[PBEsol on r2SCAN geometries] Si3N4, recoiling N atom, β-Si3N4 structure, on a threefold axis, bonded to 3 Si, 182-atom cell at 0 K, kicked along [0.03 -0.27 0.24 1], 41° from pointing at a bonded neighbour, on a line that passes 0.9 Å from the N atom 2.7 Å ahead, one trajectory after a recoil of 17.2 eV (remark: not checked against measurements): excess energy of the relaxed damaged cell over the undamaged cell = 7.73 eV
[scalar-relativistic ωB97M-V] isolated neutral Cr–In atom pair, lowest state found, referenced to the free atoms (remark: not checked against measurements): E_int at R = 0.25 Å = 11886.4 eV, E_int at R = 0.3 Å = 7636.9 eV, E_int at R = 0.35 Å = 5140.4 eV, E_int at R = 0.4 Å = 3591.3 eV, E_int at R = 0.45 Å = 2593.5 eV, E_int at R = 0.5 Å = 1922.1 eV
[LAK on r2SCAN geometries] low-density amorphous InGaZnO4 (5.53 g/cm³), Zn atom (neighbours O at 1.88, 1.89 and 1.95 Å; H at 1.82 Å; nearest metal Ga at 3.09 Å; 1.82 Å from the defect) at interstitial H (charge 0; as H on metal; nearest metals Zn at 1.7 Å, Zn at 1.8 Å, Ga at 3.1 Å, Zn at 3.4 Å and Ga at 3.6 Å) (remark: a learned potential made the glass; the structure isn't a minimum in HSE06; the isotropic part lacks core polarization; this form is never the stable one in HSE06): isotropic ⁶⁷Zn hyperfine coupling constant = -44.5 MHz, principal ⁶⁷Zn HFCC (smallest in magnitude) = -33.3 MHz, principal ⁶⁷Zn hyperfine coupling constant of intermediate magnitude = -45.4 MHz, ⁶⁷Zn hyperfine coupling A_zz (largest-magnitude principal value) = -54.8 MHz
[r²SCAN] amorphous In-Ga-Zn-O (In:Ga:Zn = 1:3:6), O atom (bonded to 1 Ga and 3 Zn; to 1 Ga and 2 Zn without the defect; 2.94 Å from the defect) at an O vacancy holding two H (charge +2; as one H on metal and a hydroxyl; the missing O was bonded to 1 Ga and 3 Zn; nearest metals Ga at 1.7 Å, Zn at 2.0 Å, Zn at 2.1 Å, Zn at 2.4 Å and Ga at 3.3 Å) (remark: not checked against measurements; a learned potential made the glass; includes a lasting rearrangement of the glass; without the cell's charged background, about 0.2 eV higher per unit of positive charge; with the core hole its sign may differ): initial-state chemical shift of the O 1s binding energy from its mean in the defect-free film = 0.24 eV, initial-state O 1s core-level binding energy shift relative to the same atom in the defect-free structure = 0.96 eV
[GGA-PBEsol] Cu [Fm-3m], large monolayer island on the (100) surface, unreconstructed, Wulff shape at 0 K from the step along [010] and the step along [011] (remark: the same calculation in r2SCAN+rVV10 missed its lab check): greatest island width divided by narrowest island width = 1.36, proportion of the island's total edge length in steps running along [010] = 6 %, proportion of the island's total edge length in steps running along [011] = 94 %
[PBEsol (partly with r2SCAN force constants) + T-matrix and Boltzmann transport] diamond cubic Si, vanadium substitutional, defect conc. 1E20/cm3, q = -1, 2 unpaired e⁻, excl. free-carrier scattering (remark: the same calculation in r2SCAN missed its lab check on dopants that give free carriers; leaves out scattering by the defect's spin or reorientation; from a small supercell, whose images affect the defect strongly): phonon thermal conductivity at 300 K with mean free paths limited to 20 nm by boundary scattering = 11.1 W/mK, phonon thermal conductivity at 300 K with mean free paths limited to 100 nm by boundary scattering = 20.2 W/mK, phonon thermal conductivity at 300 K with mean free paths limited to 1000 nm by boundary scattering = 33.0 W/mK
[r2SCAN on HSE06 geometries] 4H-SiC, tungsten at an interstitial site (W(i)), 4H polytype, charge +1, spin 1/2, about C3v symmetry, nucleus: C with 4 Si at 1.88 to 1.89 Å, 5.06 Å from the atom with the most spin, mean of 3 alike (remark: in a test radical the isotropic part was over 25% off the all-electron value): ¹³C Fermi contact term a = 8.25 MHz, axial component b of the carbon-13 hyperfine tensor (A∥ = a + 2b) = 0.62 MHz
[RPBE] interstitial H at the (112)[1-10] symmetric tilt grain boundary in C11b MoSi2, one solute atom per 0.82 nm² (remark: not checked against measurements): Rice-Wang change in work of separation per solute atom, solute left in its as-cleaved position (negative if embrittling) = -0.43 eV
[r2SCAN+rVV10] initially bare TiN(100), after adsorbing 16.8 Cl per nm², 0.71 nm² cell (remark: a rebuilt layer, which a real surface needn't reach; the slab may be too thin): average Bader charge on added Cl atoms coordinated to 1 Ti = -0.49 e, d(Cl-Ti), mean for added Cl bonded to 1 Ti = 2.195 Å
[r2SCAN on r2SCAN+rVV10 geometries] α-cristobalite SiO2(101) surface with 4.9 single silanol groups per nm², O atom (in C6H20HfLaN3O2; bonded to 2 H and La; donating an H bond to O) of the adsorbed product of the step La-O-H* + Hf(NMe2)4 → La-O-Hf(NMe2)3* + HNMe2 (earlier: LaCp3 binds at O-H and loses Cp as CpH, then H2O replaces the grafted group's Cp with OH, releasing CpH (twice)), θ = 0.61 nm⁻² (remark: the product may have lower forms; less sure, as electrons probably drifted into a level that the hole pulls down): Bader charge on core-ionised O, counting the hole's positive charge = -0.81 e, Bader electrons gained by the adsorbate upon core-hole creation (overestimates the charge transfer) = 0.14
[scalar-relativistic ωB97M-V] isolated neutral Fe–Bi atom pair, lowest-energy state found, zero impact parameter, as a function of c.m. collision energy (remark: not checked against measurements; lacks spin-orbit coupling, which matters here): minimum internuclear distance at a collision energy of 1 eV = 2.031 Å, minimum internuclear distance at a collision energy of 3 eV = 1.900 Å, minimum internuclear distance at a collision energy of 10 eV = 1.686 Å, minimum internuclear distance at a collision energy of 30 eV = 1.445 Å, minimum internuclear distance at a collision energy of 100 eV = 1.159 Å, minimum internuclear distance at a collision energy of 300 eV = 0.905 Å
[binary-encounter-Bethe (BEB) theory on Hartree-Fock orbitals with an ωB97M-V threshold] gaseous SnH3I, name: trihydridoiodotin (remark: not checked against measurements): total electron-impact ionization cross section at the peak = 10.9 Å², electron energy E_max at peak ionization cross section = 53 eV
[LDA on r2SCAN+rVV10 geometries] Sc on the Hf sublattice at the 180° domain boundary on (100) in polar orthorhombic HfO2 (Pca2_1, No. 29), with the tetragonal pattern reversed and the polar layers in register, charge -1, defect at (0, 0, 0) of the non-polar parent's cell, one defect per 51 Å² of wall, wall moving with oxygen crossing the cation plane (remark: not checked against measurements; uncorrected for its images' field, which can attract the wall): migration barrier for the domain-wall step through the defect, easier direction = 0.065 eV, barrier to the wall stepping through the defect in the less favorable direction = 0.222 eV, overall DW propagation barrier across the defect site (easier direction) = 0.232 eV, largest overall uphill energy for the domain wall to get past the defect, harder of the two directions = 0.235 eV
[B2GP-PLYP-D3(BJ)//ωB97X-D3(BJ)] gaseous ZrH2F, name: fluorodihydridozirconium (remark: not checked against measurements; spin-contaminated): vertical electron affinity (VEA) = 0.49 eV
[r2SCAN with HSE06 band edges] Al3GaP4 [P-43m], molybdenum on the aluminum site (Mo(Al)), alloy with ordered site occupancies (remark: less sure for a partly filled d or f shell): trap level E_t − E_v (1+/0) = 1.37 eV, trap depth E_c − E_t (1+/0) = 0.94 eV, trap level E_t − E_v (0/1-) = 2.05 eV, trap depth E_c − E_t (0/1-) = 0.26 eV
[r2SCAN+rVV10] 6-cation-layer free-standing (10-10) slab of hexagonal wurtzite GaN (P63mc), 2×1 surface unit cell, area 33 Å², HF adsorbed on both sides, 3 on each (remark: not checked against measurements; some molecules are loosely bound and turn easily; sensitive to the arrangement of H; the k-mesh can miss a band edge): mean electron affinity χ of the two faces, referenced to the bulk conduction band minimum = 5.88 eV